[optPBE-vdW] rubidium hydrogen sulfide (RbHS) in No. 160, neutral interstitial Rb (Rb_{i}), 36-atom cell, from the pure elements (remark: doubtful: it includes the strain energy of another functional's geometry): defect formation energy = 1.90 eV
[GGA-PBEsol] HZO (HfZrO4) in No. 109, neutral Cu in an interstitial position (Cu_{i}), 24-atom cell, from the pure elements: defect formation energy = 5.35 eV
[r²SCAN] zirconium molybdenum germanide Zr2MoGe6 in No. 21, neutral Mo on the Zr site (Mo_{Zr}), 36-atom cell, from the pure elements: defect formation energy = 1.65 eV
[MACE-MPA-0 (machine-learned potential)] calcium aluminum oxide Ca2AlO4 in No. 139, neutral vacancy on the Al sublattice (V_{Al}), 35-atom cell, from the pure elements: defect formation energy = 11.21 eV
[GGA-PBEsol] Sr2InSbO6 in No. 12, neutral vacancy on the Sr sublattice (V_{Sr}), 30-atom cell, from the pure elements: defect formation energy = 9.34 eV
[r²SCAN] zirconium tantalum chromium oxide ZrTaCr2O8 in No. 65, neutral vacancy on the Cr sublattice (V_{Cr}), 24-atom cell, from the pure elements (remark: doubtful): defect formation energy = 8.07 eV
[HSE] Ca2Zn4InGa3 in P-4m2, neutral Zn vacancy (site 3 of 3), 30-atom cell, from the pure elements (remark: doubtful: it includes the strain energy of another functional's geometry): defect formation energy = 0.69 eV
[HSE] Ba2Mg6Ge3 in P31m, neutral Ba vacancy, 33-atom cell, from the pure elements (remark: doubtful: it includes the strain energy of another functional's geometry): defect formation energy = 2.98 eV
[AM05] In4AlAs4Sb in No. 119, neutral interstitial As (As_{i}), 30-atom cell, from the pure elements (remark: doubtful: it includes the strain energy of another functional's geometry): defect formation energy = 2.14 eV
[MACE-MPA-0 (machine-learned potential)] ThCr2Si2-type LaCo2Si2 in No. 139, neutral Co on the Si site (Co_{Si}), 25-atom cell, from the pure elements: defect formation energy = 2.32 eV
[r2SCAN-L] Al3B5N5P3 in Cm, neutral B interstitial, 32-atom cell, from the pure elements (remark: doubtful: it includes the strain energy of another functional's geometry): defect formation energy = 1.22 eV
[r²SCAN] lanthanum thallium bismuth selenide LaTl2BiSe4 in No. 10, neutral vacancy on the Bi sublattice (V_{Bi}), 32-atom cell, from the pure elements: defect formation energy = 3.09 eV
[HSE] cesium mercury selenide Cs2Hg3Se4 in No. 12, neutral vacancy on the Cs sublattice (V_{Cs}), 36-atom cell, from the pure elements (remark: doubtful: it includes the strain energy of another functional's geometry): defect formation energy = 3.36 eV
[PET-MAD-S 1.6 (machine-learned potential)] intermetallic NbWIr2 in No. 47, neutral Ir on the W site (Ir_{W}), 32-atom cell, from the pure elements: defect formation energy = -0.15 eV
[r2SCAN+SOC] intermetallic Ba2ScPd4Sn3 in No. 115, neutral Sc on the Pd site (Sc_{Pd}) (site 3 of 3), 30-atom cell, from the pure elements (remark: doubtful: it includes the strain energy of another functional's geometry): defect formation energy = 2.07 eV
[r²SCAN] hafnium molybdenum nitride HfMoN2 in No. 187, neutral N on the Hf site (N_{Hf}), 32-atom cell, from the pure elements: defect formation energy = 10.21 eV
[MACE-MPA-0 (machine-learned potential)] intermetallic BaMg2Ag4 in No. 139, neutral vacancy on the Ba sublattice (V_{Ba}), 28-atom cell, from the pure elements: defect formation energy = 2.45 eV
[PET-OMat-S (machine-learned potential)] lithium zinc gallium selenide LiZn2GaSe4 in No. 121, neutral vacancy on the Se sublattice (V_{Se}), 40-atom cell, from the pure elements: defect formation energy = 2.84 eV
[GGA-PBEsol] intermetallic TiPdNiAl in No. 216, neutral vacancy on the Ti sublattice (V_{Ti}), 32-atom cell, from the pure elements: defect formation energy = 1.41 eV
[GGA-PBEsol] copper diphosphide (CuP2) in No. 14, neutral interstitial P (P_{i}), 24-atom cell, Cu-rich: defect formation energy = 2.87 eV
[r²SCAN] gold copper germanide Au14CuGe in No. 38, neutral vacancy on the Au sublattice (V_{Au}) (site 1 of 7), 32-atom cell, from the pure elements: defect formation energy = 0.48 eV
[HSE] GaAl5As4Sb2 in No. 156, neutral Sb on the As site (Sb_{As}) (site 3 of 4), 48-atom cell, from the pure elements (remark: doubtful: it includes the strain energy of another functional's geometry): defect formation energy = 0.80 eV
[GGA-PBEsol] lanthanum iridium cobalt phosphide LaIrCoP2 in No. 119, neutral Ir on the La site (Ir_{La}), 25-atom cell, from the pure elements: defect formation energy = 4.23 eV
[GGA-PBEsol] intermetallic La3Ag3In in No. 2, neutral B in an interstitial position (B_{i}), 28-atom cell, from the pure elements: defect formation energy = 0.66 eV